Simulation summary

Formula; Symmetry; System; Functional; Result
Sn2MoNb4Ti; Pm, monoclinic; -; isotropic Eliashberg theory in r2SCAN; Tc (isotropic Migdal–Eliashberg) 12.3 K
PdMgO3; P-31c, trigonal; -; HSE06 hybrid DFT; calculated band gap 2.92 eV
cubic lithium nitride; -; temperature: 600, bands: hse06, doping: 21; Boltzmann transport at a constant relaxation time (r2SCAN's bands fitted to HSE06's, with spin-orbit coupling); "Seebeck coefficient at 600 K and a hole concentration of 10²¹ cm⁻³ in the constant relaxation time approximation 183 μV/K; inertial (conductivity) effective mass at 10²¹ holes/cm³ and 600 K 1.06 m₀; Nv*K* at 600 K for a hole density of 10²¹ cm⁻³ 7.7; power factor S²σ at optimal hole doping at 600 K for a relaxation time of 10 fs 89.4 μW/(cm K²); p-type PF_max (best axis, 600 K, τ = 10 fs) 89.4 μW/(cm K²); best-to-worst-axis S²σ ratio at 600 K, at the hole concentration that maximizes the best-axis S²σ 1.0"
ZnCuS2; I-42d, tetragonal; -; r2SCAN meta-GGA; bulk modulus B 83 GPa